DFT results

formula, space group, system, method, remark, specific surface energy [J/m^2]
trigonal CaMgAlPN4, "P31, trigonal", (10-11) facet, r2SCAN meta-GGA, may be polar, 2.06
orthorhombic ordered Ga0.5Al0.5N, "Pmc21, orthorhombic", (1 1 0) facet, r2SCAN+rVV10, -, 2.34
tetragonal chromium oxide trifluoride (CrOF3), "P41, tetragonal", (1 0 1) facet, r2SCAN+U+rVV10, may be polar, 0.39
orthorhombic Sr2Ga3Ge, "Fmmm, orthorhombic", (0 1 2) facet, r2SCAN meta-GGA, -, 0.81
orthorhombic Sr2PtO3, "Ama2, orthorhombic", (1 3 1) facet, r2SCAN+rVV10, may be polar, 1.03
tetragonal LiLaPd6B, "P42/mmc, tetragonal", (1 0 2) facet, r2SCAN meta-GGA, -, 1.45
Tm3AlO6, P21/c, (010) surface, r2SCAN meta-GGA, -, 1.47
monoclinic Rh2IrS4, "C2/m, monoclinic", (0 0 1) facet, r2SCAN+rVV10, -, 1.30
orthorhombic barium uranate (BaUO4), "Pbcm, orthorhombic", (1 0 2) facet, r2SCAN meta-GGA, -, 0.73
orthorhombic Y2MgTe4, "Pnma, orthorhombic", (2 1 0) facet, r2SCAN+rVV10, -, 0.62